Within DD-PBE0, diffusion of the pair of substitutional As and a vacancy on Si sites along the Σ9 (221)[1-10] symmetric tilt grain boundary in diamond-cubic Si (net charge 0 e) (remark: not checked against measurements) is found to have a defect formation energy difference ΔEf (segregated minus in bulk Si, negative if bound) of -0.52 eV.